Computed values

Crystal & Symmetry & Case & Method & Remark & Result \\
\hline
Al2Ga3P3S3 & Pmm2, No. 25 & oxygen replacing phosphorus (O_P), 2g site at (0, 0.17, 0.24) & HSE06 & further charges may be stable & (+1/−1) transition level above the valence band 1.47 eV; (+1/−1) transition level below the conduction band 1.21 eV \\
CuMgPt2 & Cmmm, No. 65 & - & r2SCAN & - & zz component of the Pt electric-field-gradient tensor in its principal axis system 19.0 ×10²¹ V/m²; EFG asymmetry parameter η at the Pt site 0.25 \\
Ni2RhGa & P4/mmm & - & r²SCAN with spin–orbit coupling & - & orbital moment of Rh for a-axis magnetisation 0.007 μB \\
Ba2NiO6Pt & Fm-3m, No. 225 & - & r2SCAN & - & ΘCW 293 K \\
SrSnTeO6 & P312 & Sn on Sr's site, in the growth that favours it most & r²SCAN with HSE06 band edges & further charges may be stable & defect formation energy at the valence band maximum (q = +1) 0.19 eV \\
Ca8PdPt2 & Cm, No. 8 & - & r2SCAN & - & zz component of the Pt electric-field-gradient tensor in its principal axis system -15.8 ×10²¹ V/m²; EFG asymmetry parameter η at the Pt site 0.23 \\
AlPSe4 & P-42c, No. 112 & conduction-band electrons & HSE06 with spin–orbit coupling & - & maximum S²σ/τ at 300 K 3.6 ×10¹⁰ W/(m K² s); maximum S²σ/τ at 600 K 8.9 ×10¹⁰ W/(m K² s); maximum S²σ/τ at 900 K 13 ×10¹⁰ W/(m K² s) \\
chalcopyrite magnesium germanium phosphide (101)/tetragonal copper aluminum diselenide (101) interface, coincidence cell 2 & - & - & HSE06 & this method missed its lab check & band offset VBM(MgGeP2) − VBM(CuAlSe2) -0.26 eV \\
S3SeZr2 & C2/m, No. 12 & nickel replacing zirconium (Ni_Zr), 4i site at (0.25, 0, 0.12) & HSE06 & further charges may be stable & (0/−1) acceptor level above the valence band 0.33 eV; (0/−1) acceptor level below the conduction band 1.01 eV; (−1/−2) double acceptor level above the valence band 0.71 eV; (−1/−2) double acceptor level below the conduction band 0.63 eV \\
CdMgO2 & R3m, No. 160 & nickel replacing magnesium (Ni_Mg) & r²SCAN with HSE06 band edges & further charges may be stable & crossing-point barrier for nonradiative multiphonon hole capture by the center in charge state 0 0.18 eV; free-to-bound emission peak (radiative hole capture, initial q = 0) 0.71 eV \\
AuPdPtZr & I-4m2, No. 119 & 197Au Mössbauer spectroscopy & r2SCAN & - & nuclear quadrupole splitting of Au -2.06 mm/s; zz component of the Au electric-field-gradient tensor in its principal axis system -19.4 ×10²¹ V/m²; EFG asymmetry parameter η at the Au site 0.00 \\
Ca2CuO8Rh3 & Cm, No. 8 & - & r2SCAN & - & Rh a-axis RMS displacement at 298 K 0.062 Å; r.m.s. amplitude of vibration of rhodium parallel to the b axis at 298 K 0.061 Å; u_rms,∥c(Rh, 298 K) 0.069 Å; O a-axis RMS displacement at 298 K 0.081 Å; r.m.s. amplitude of vibration of oxygen parallel to the b axis at 298 K 0.079 Å; u_rms,∥c(O, 298 K) 0.084 Å \\
C2H3KN8O2 & P-1, No. 2 & conduction-band electrons & HSE06 with spin–orbit coupling & - & Seebeck coefficient α for a doping density of 1e+21/cm³ at 300 K -75 μV K⁻¹ \\
Li4Nb3O12Ta & R3, No. 146 & oxygen vacancy (V_O), 9b site (0.01, 0.38, 0.47), under growth conditions most favorable to the defect & r²SCAN with HSE06 band edges & further charges may be stable & defect formation energy at mid-gap -0.80 eV \\
Al2SeTe2 & Imm2, No. 44 & - & r²SCAN+rVV10 and r²SCAN & - & effective mass of the hole polaron 1.3 m₀ \\
Al3Cr2O12Y3 & Ia-3d, No. 230 & T = 300 K & r²SCAN+U & - & percentage contribution of four-phonon processes to the scattering of heat-carrying phonons 2; coherence contribution to lattice thermal conductivity in percent 11 \\
GeO6Se2 & Pa-3, No. 205 & manganese replacing germanium (Mn_Ge), Δμ at the growth limit of lowest defect ΔHf & r²SCAN with HSE06 band edges & further charges may be stable & defect formation energy at mid-gap 0.12 eV \\
Al3Co2NiZr3 & P-62m, No. 189 & - & r2SCAN & - & ΘCW 80 K; velocity of the slowest spin waves 86 km s⁻¹ \\
CCuFeLa & P4/nmm, No. 129 & - & r²SCAN with spin–orbit coupling & - & mL(Fe) with spins along the c direction 0.016 μB \\
CdEuSn & P6_3mc, No. 186 & - & r²SCAN+U & - & ΘCW -0.034 K \\
F-43m ZnTe(100) on I-42d CdSnAs2(100), fit 3 & - & - & r²SCAN+rVV10 & - & interface dipole Δ 0.20 eV \\
B4MnTi & P6/mmm, No. 191 & - & r²SCAN with spin–orbit coupling & - & magnetic anisotropy energy density -0.67 MJ/m³; magnetic anisotropy energy (MAE) -0.20 meV per magnetic atom \\
InMn2Zr2 & Cmmm, No. 65 & - & r2SCAN & - & ΘCW 9.9 K \\
Ca2O8Zr3 & C2/m, No. 12 & vanadium replacing zirconium, 4h position, fractional coordinates 0, 0.26, 0.5 & r²SCAN with HSE06 band edges & - & (+1/0) donor level above the valence band 2.88 eV; (+1/0) donor level below the conduction band 2.51 eV; (0/−1) acceptor level above the valence band 3.70 eV; (0/−1) acceptor level below the conduction band 1.70 eV; (−1/−2) double acceptor level above the valence band 4.67 eV; (−1/−2) double acceptor level below the conduction band 0.73 eV \\